Computed values

When a (11$\bar{2}$0)-oriented ordered In$_{0.5}$Al$_{0.5}$Sb surface [R3m, #160] (8.9 Å film) is calculated with SevenNet-0 (machine-learned potential), the surface energy is 0.36 J/m^2. We ran RPBE on a (010)-oriented CuGaSeTe surface [Cc, #9] (12.5 Å film) (remark: doubtful: it includes the strain energy of another functional's geometry) and found that its surface energy is 0.23 J/m^2. We ran LDA on a (111)-oriented L12 ZnPt$_{3}$ surface [Pm$\bar{3}$m, #221] (9.1 Å film) (remark: doubtful: it includes the strain energy of another functional's geometry) and found that its surface energy is 1.91 J/m^2. When the (010) surface of In3Al2GaN6 [Cm] (5.0 Å film) is calculated with MACE-MPA-0 (machine-learned potential), the surface energy is 1.50 J/m^2.